Formula	Space group	System	Method	Result
Pd8CuIn2	C2/m	-	HSE	average DOS within approximately ±0.4 eV of the Fermi level 0.321 states/eV per atom
ordered Hf$_2$Ge$_{0.5}$Si$_{0.5}$	I422	Ge$_\text{Si}^{0}$, supercell size: 24 atoms	vdW-DF-cx	average DOS within approximately ±0.4 eV of the Fermi level 0.451 states/eV per atom
Pd$_7$Au	Fm-3m	Co$_\text{Pd}$ (next to 2 Au and 10 Pd), 1/28 substitution	HSE	average DOS within approximately ±0.4 eV of the Fermi level 0.564 states/eV per atom; near-E$_F$ spin polarization -67.72 %; net spin magnetisation per cell 13.27 μ_B; maximum site-projected spin moment 2.588 μ_B
La$_5$Pb$_3$Sb	P6$_3$/mcm	-	DFT-LDA	average DOS within approximately ±0.4 eV of the Fermi level 0.850 states/eV per atom